the (001) RuCoNi surface [No. 11] (t_film = 12.3 Å) was studied in DFT-PBEsol, where its work function equals 5.37 eV.